First-principles data

At the r2SCAN level, trigonal LaSc<sub>3</sub>(BO<sub>3</sub>)<sub>4</sub> (remark: signs depend on the cell's orientation) shows a piezo constant e11 of -0.97 C/m2 and a piezo constant e14 of 0.43 C/m2. At the r2SCAN+rVV10 and r2SCAN level, Ba<sub>4</sub>GeP<sub>4</sub> [P-43n] (remark: signs depend on the cell's orientation) shows a piezo constant e14 of 0.09 C/m2. At the r2SCAN level, ordered K<sub>0.5</sub>Li<sub>0.5</sub>NH<sub>2</sub>SO<sub>3</sub> [P2<sub>1</sub>] (remark: signs depend on the cell's orientation) shows a piezo constant e34 of 0.01 C/m2 and a piezo constant e36 of 0.04 C/m2. At the r2SCAN+rVV10 and HSE06 level, (O<sub>2</sub>)SnF<sub>5</sub> [C2] (remark: signs depend on the cell's orientation) shows a piezo constant e14 of -0.27 C/m2, a piezo constant e16 of 0.01 C/m2, a piezo constant e21 of 0.05 C/m2, a piezo constant e22 of 0.26 C/m2, a piezo constant e23 of 0.14 C/m2 and a piezo constant e25 of -0.05 C/m2. At the r2SCAN+rVV10 and r2SCAN level, SiTe [C2] (remark: signs depend on the cell's orientation) shows a piezo constant e34 of 0.03 C/m2 and a piezo constant e36 of 0.01 C/m2. According to r2SCAN, LaTaN<sub>3</sub> [Cm] (remark: signs depend on the cell's orientation) has a piezo constant e31 of -0.22 C/m2, a piezo constant e32 of 0.69 C/m2, a piezo constant e33 of 0.86 C/m2 and a piezo constant e35 of 1.42 C/m2. At the r2SCAN+rVV10 and r2SCAN level, Tl3AsS3 [R3m] (remark: signs depend on the cell's orientation) shows a piezo constant e15 of 0.30 C/m2, a piezo constant e22 of -0.12 C/m2, a piezo constant e31 of 0.19 C/m2 and a piezo constant e33 of 0.69 C/m2. According to r2SCAN and PBEsol+U, CoGaV<sub>3</sub>Se<sub>8</sub> [R3m] (remark: signs depend on the cell's orientation) has a piezo constant e15 of -0.07 C/m2, a piezo constant e22 of -0.02 C/m2, a piezo constant e31 of 0.01 C/m2 and a piezo constant e33 of 0.11 C/m2. At the r2SCAN level, Ag2CdSiSe2S2 [Fmm2] (remark: signs depend on the cell's orientation) shows a piezo constant e15 of -0.27 C/m2, a piezo constant e24 of 0.24 C/m2, a piezo constant e31 of -0.20 C/m2, a piezo constant e32 of 0.26 C/m2 and a piezo constant e33 of 0.03 C/m2. At the r2SCAN level, alpha-ZnP<sub>2</sub> [P4<sub>3</sub>2<sub>1</sub>2] (remark: signs depend on the cell's orientation) shows a piezo constant e14 of 0.01 C/m2. At the r2SCAN level, Mg2HgCdS4 [I-42m] (remark: signs depend on the cell's orientation) shows a piezo constant e14 of -0.35 C/m2 and a piezo constant e36 of -0.36 C/m2. At the PBEsol+U level, BaV<sub>3</sub>(BO<sub>3</sub>)<sub>4</sub> [P1] (remark: signs depend on the cell's orientation) shows a piezo constant e11 of -0.46 C/m2, a piezo constant e12 of -0.53 C/m2, a piezo constant e13 of -0.44 C/m2, a piezo constant e14 of 0.03 C/m2, a piezo constant e15 of 0.16 C/m2 and a piezo constant e16 of -0.32 C/m2.